Computed values

MeCpRh(CHD)/O3/H2 thermal ALD of Rh on Rh(100) (doses: 10 Pa for 2 s then 100 Pa for 10 s then 100 Pa for 10 s, with 5 s purges, chd: 1,3-cyclohexadiene) was studied in a mean-field microkinetic model on rev-vdW-DF2 (worse than guessing on published processes) (remark: this model missed its lab check; the model has no sink for the precursor's carbon, so any that stays limits growth; saturation is unsure, as dense layers rebuild the surface; self-limited growth), where its net Rh growth per cycle (200 °C) equals 2.5 atoms/nm², its net Rh growth per cycle (300 °C) equals 2.7 atoms/nm² and its net Rh growth per cycle (400 °C) equals 1.8 atoms/nm².